First-principles data

Crystal	Symmetry	Theory	Remark	Result
Cs2PdI6	Fm-3m	r2SCAN+rVV10	-	λ at the reflectance dip 590 nm; reflectivity at the dip 6 %
MgPd₈Sr₃	R3m, #160	DFT-r2SCAN	-	ε″ (interband, 3 eV) 9.5; ε″ (interband, 5 eV) 5.5
Sr(BF4)2	P-3m1	r2SCAN+rVV10	elastically unstable	C11 76.3 GPa; C12 23.6 GPa; C13 16.0 GPa; C33 29.6 GPa; C44 18.4 GPa; C14 -28.6 GPa
F₅GaSr	P2₁2₁2₁, #19	DFT-r2SCAN	-	Ga 4s orbital occupancy per atom 0.4; gallium 4s band centre (filled states only, valence band top at zero) -4.95 eV; Ga 4p orbital occupancy per atom 0.5; gallium 4p band centre (filled states only, valence band top at zero) -2.91 eV; F 2p orbital occupancy per atom 5.7; fluorine 2p band centre (filled states only, valence band top at zero) -1.42 eV
AlCuZr₆	I4/mmm, #139	DFT-r2SCAN	-	Zr 4d PDOS at EF (states/eV/Zr atom) 0.96; Cu 3d PDOS at EF (states/eV/Cu atom) 0.16; Al 3p PDOS at EF (states/eV/Al atom) 0.63
C₂O₆SrZn	R3̄, #148	DFT-r2SCAN	-	C11 183 GPa; C12 89.1 GPa; C13 66.9 GPa; C33 101 GPa; C44 31.6 GPa; C14 14.9 GPa
SmTeI	Pmmn	r2SCAN+rVV10	-	hole effective mass along [100] 0.30 m_0; hole mass along the b-axis 0.59 m_0; mh* (∥ c) 22 m_0
Al₅Ba₂Zn₃	P4̄m2, #115	DFT-r2SCAN	-	Ba-site Vzz 3.29 ×10²¹ V/m²; asymmetry parameter η of the Ba EFG tensor 0.18; unsigned quadrupole coupling constant (QCC) of Ba 18.8 MHz; highest nuclear quadrupole resonance frequency of barium 9.44 MHz
HPdRb	Cmcm, #63	DFT-r2SCAN	-	mean Bader charge on rubidium atoms 0.76 e; mean Bader charge on palladium atoms -0.43 e; mean Bader charge on hydrogen atoms -0.33 e
SSeTi	P2/m, #10	r2SCAN+rVV10	-	ε″ (interband, 0.5 eV) 5.1; ε″ (interband, 0.75 eV) 11; ε″ (interband, 1 eV) 12; ε″ (interband, 1.25 eV) 15; ε″ (interband, 1.5 eV) 17; ε″ (interband, 2 eV) 14
SrSc2Pt2	I4/mmm	DFT-r2SCAN	-	minimum Sc–Pt interatomic distance 2.72 Å; minimum Sr–Pt interatomic distance 3.45 Å
CrSi₄Ta	C2/m, #12	DFT-r2SCAN	-	real relative permittivity (n² − k²) at 633 nm 20; ε2 at 633 nm 16
Zr5Sb3P	P63/mcm	DFT-r2SCAN	metallic, and in good metals electrons carry most of the heat	ratio of bulk to shear moduli (K/G) 1.97; longitudinal wave velocity 5.15 km/s; transverse sound velocity 2.83 km/s; average speed of sound 3.16 km/s; Debye temperature 341 K; κL,min 0.79 W/mK
Y2Ti4Ga3N3	C2/c	DFT-r2SCAN	-	Ga 4p orbital occupancy per atom 2.4; centroid of the occupied Ga 4p PDOS (EF = 0) -3.04 eV; N 2p orbital occupancy per atom 4.1; centroid of the occupied N 2p PDOS (EF = 0) -5.09 eV
Cl₅NbORb₂	I4mm, #107	r2SCAN+rVV10	-	⟨V_Bader⟩(Rb) 27.4 Å^3; ⟨V_Bader⟩(Nb) 10.6 Å^3; ⟨V_Bader⟩(O) 20.7 Å^3; ⟨V_Bader⟩(Cl) 30.3 Å^3
AgAlZr₂	P4/mmm, #123	DFT-r2SCAN	-	volume per atom 19.4 Å³ per atom
AsCaZr	P4/nmm, #129	DFT-r2SCAN	-	Zr 4d orbital occupancy per atom 3.3; centroid of the occupied Zr 4d PDOS (EF = 0) -1.51 eV; As 4s orbital occupancy per atom 1.7; centroid of the occupied As 4s PDOS (EF = 0) -11.24 eV; As 4p orbital occupancy per atom 4.4; centroid of the occupied As 4p PDOS (EF = 0) -3.29 eV
Cs₃F₆W	P4/mnc, #128	DFT-HSE06	-	calculated lowest direct bandgap 2.65 eV
SSnTe₂Y₄	Imma, #74	r2SCAN+rVV10	-	volume-normalised absorption cross-section of a small spherical particle in water over 400–700 nm 18 μm²/μm³; volume-normalised absorption cross-section of a small spherical particle in water over 700–1350 nm 12 μm²/μm³
Ba₂CaCrN₄	Pmmn, #59	r2SCAN + SOC	-	spin-splitting energy ΔE (VB) 0.00 meV; linear spin-splitting coefficient for holes 0.00 eV Å; spin splitting of the conduction band 0.00 meV; SOC-induced spin-splitting parameter α (conduction band) 0.00 eV Å
Al₅Cr₂Hf	I4/mmm, #139	DFT-r2SCAN	-	calculated band gap 0.00 eV
cobalt hydrogencyanamide	Pnnm, #58	DFT-HSE06	-	calculated lowest direct bandgap 3.46 eV
As₂Ni₇Sb	I4/mmm, #139	DFT-r2SCAN	-	Ni 3d PDOS at EF (states/eV/Ni atom) 0.71; Sb 5s PDOS at EF (states/eV/Sb atom) 0.073; Sb 5p PDOS at EF (states/eV/Sb atom) 0.33; As 4s PDOS at EF (states/eV/As atom) 0.031; As 4p PDOS at EF (states/eV/As atom) 0.38
Ca₂Li₂O₇Si₂	P6₁22, #178	DFT-r2SCAN	-	convex hull distance ΔE_hull 8 meV atom⁻¹; E_coh 5.86 eV/atom; ρ 2.83 g/cc